DFT results

Calculations on the point defect As_Se (next to 4 Ca) in BaCa2MgSe4 (Cmcm, #63) (1 in 16) with LDA yield a cell spin magnetic moment of 1 μB and a maximum site-projected spin moment of 0.647 μB. Calculations on monoclinic NiCo2Se4 (001) (15.8 Å film) with GGA-PBEsol yield an electron work function of 5.13 eV. With PET-OMAD-S (machine-learned potential), we obtain for Ag2GeS3 (Cc, #9) a VRH shear modulus G of 16.42 GPa, a Young's modulus (Voigt–Reuss–Hill average) of 45.16 GPa, a maximum phonon frequency at Γ (simulation cell) of 399.7 cm-1, a Poisson's ratio from the Hill-averaged bulk and shear moduli of 0.375, an aggregate compressional wave velocity VP of 4.078 km/s and a shear sound speed (polycrystalline) of 1.821 km/s. With r²SCAN, we obtain for La3Al4Sn2 (C2/m, #12) a mass density of 5.327 g cm⁻³, a ⟨dNN⟩ of 2.820 Å, an a of 11.91 Å, a unit-cell edge length b of 4.515 Å, a length of lattice vector c of 9.009 Å and an angle between the a and c axes of the conventional cell of 101.4 degrees. With GGA-PBEsol, we obtain for Au substituting for Ir (4-fold site) in La3Ir4P4 (Immm) (1 in 12) a density of states N(E) averaged over approximately EF ± 0.4 eV of 0.447 states/eV per atom. Calculations on Ba substituting for Ca in CaY2ZrAs4 (P2/m) (1 in 4) with HSE yield a density of states N(E) averaged over approximately EF ± 0.4 eV of 0.111 states/eV per atom. Calculations on CaRuSn (P4/nmm, #129) with BLYP (remark: doubtful: it includes the strain energy of another functional's geometry) yield an E_f of -0.39 eV/atom. With HSE06+D3(BJ), we obtain for the point defect W_Ta (site 2 of 3) in 4H(a)-TaSe2 (1 in 16) (remark: doubtful: the cells may differ in a second way, such as a distortion that only some of them made, so their differences needn't come from the stated change) a density of states N(E) averaged over approximately EF ± 0.4 eV of 0.493 states/eV per atom. With DD-RSH-CAM, we obtain for NaLaTi2O6 (Pmn21, #31) a calculated largest energy gap near the Fermi level of 4.679 eV and a calculated gap between the highest occupied and lowest unoccupied levels of 4.679 eV. With DD-PBE0, we obtain for Ba4Ta2O9 (P63/m, #176) a calculated largest energy gap near the Fermi level of 6.566 eV and a calculated gap between the highest occupied and lowest unoccupied levels of 6.566 eV. With HISS, we obtain for Se substituting for O (site 2 of 3) in Ba6O5F (C2/m) (1 in 15) a density of states N(E) averaged over approximately EF ± 0.4 eV of 0.176 states/eV per atom. With GGA-PBEsol, we obtain for the point defect V_P^{0} in Fr2AsP2 (Fmmm, #69) (30-atom cell) a cell spin magnetic moment of 1 μB and a maximum site-projected spin moment of 0.205 μB. Calculations on the point defect Sb_As in Sc3AsTe3 (P21/m, #11) (1 in 4) with BEEF-vdW (remark: doubtful: it includes the strain energy of another functional's geometry) yield a substitution energy E_sub of 0.93 eV. Calculations on TaNiSi (10-10) (P-62m, #189) (15.9 Å film) with HISS yield a density of states N(E) averaged over approximately EF ± 0.2 eV of 0.378 states/eV per atom. With r²SCAN, we obtain for TiMo2S5Se (Cm, #8) (remark: doubtful: the gap is so narrow that the bands may be crossed or inverted) a calculated band gap of 0.03 eV. With HSE, we obtain for a neutral Ag interstitial in Sr2AgCu3P4 (P-4m2) (30-atom cell, from the pure elements) (remark: doubtful: it includes the strain energy of another functional's geometry) a defect formation enthalpy ΔHf of 2.01 eV. With HSE, we obtain for the point defect Cd_Ga (next to 1 Ga and 3 Se) in a sheet of Ga3TeSeS (1 in 18) (remark: doubtful: the result may owe much to the strain of another method's geometry) a calculated largest energy gap near the Fermi level of 2.096 eV. Calculations on the point defect P_O (next to 3 Sc and 1 Zn) in ScZnGaO4 (R3m, #160) (1 in 16) with optB86b-vdW+U yield a cell spin magnetic moment of 1 μB and a maximum site-projected spin moment of 0.321 μB. With AM05, we obtain for Cu4In3Sn (Pmm2, #25) a density of states N(E) averaged over approximately EF ± 0.4 eV of 0.321 states/eV per atom. Calculations on Ga3Al2Sb5 (100) (C2, #5) (19.4 Å film) with rev-vdW-DF2 yield a calculated minimum direct band gap of 0.685 eV. Experiment gives Al0.4Ga0.6Sb (alloy, F-43m) a band gap of 1.16 eV (300 K, cast ingot, p-type 8.6e17 to 2.8e18 cm-3, optical). Calculations on Hf4Te3SeH4I4 (R3m, #160) with MACE-MPA-0+D3(BJ) (machine-learned potential) yield a compression modulus of 34 GPa. With PBEsol+SOC, we obtain for UOSe (100) (P4/nmm, #129) (7.6 Å film) a surface energy of 1.02 J m-2. With OFR2, we obtain for Y2Fe2CSi2 (C2/m, #12) (remark: doubtful: it includes the strain energy of another functional's geometry) an E_f of -0.73 eV/atom. With GGA-PBEsol, we obtain for the (10-10) surface of YbCuBi (P63mc) (7.9 Å film) an electron work function of 4.17 eV. With r²SCAN, we obtain for Rh4Pt5Zn (P4/mmm, #123) a density of states N(E) averaged over approximately EF ± 0.2 eV of 1.389 states/eV per atom. With GGA-PBEsol, we obtain for the point defect V_Hf^{0} in HfNiAl (P-62m, #189) (27-atom cell) a density of states N(E) averaged over approximately EF ± 0.4 eV of 0.563 states/eV per atom. With GGA-PBEsol, we obtain for MgPd9Zn2 (P4/mmm, #123) a density of states N(E) averaged over approximately EF ± 0.4 eV of 0.856 states/eV per atom. With r²SCAN, we obtain for the point defect Pb_Ga in Co7Ga (Fm-3m, #225) (1 in 4) a density of states N(E) averaged over approximately EF ± 0.4 eV of 0.772 states/eV per atom, a spin polarisation near the Fermi level of -61.85 %, a cell spin magnetic moment of 47.68 μB and a maximum site-projected spin moment of 1.918 μB. With r2SCAN+rVV10, we obtain for the point defect V_Ir^{0} in La2RuIrP2O2 (P-4m2, #115) (32-atom cell) a density of states N(E) averaged over approximately EF ± 0.4 eV of 0.160 states/eV per atom. With HSE, we obtain for Y2ScN3 (Immm, #71) an E_f of -1.87 eV/atom. With HSEsol, we obtain for the point defect Zn_Al (10-fold site) in tau4-FeAl3Si2 (Pbcn, #60) (1 in 12) a density of states N(E) averaged over approximately EF ± 0.4 eV of 0.210 states/eV per atom. Calculations on SnGe7Si4 (Pm) with rSCAN yield a calculated largest energy gap near the Fermi level of 0.231 eV and a calculated gap between the highest occupied and lowest unoccupied levels of 0.231 eV.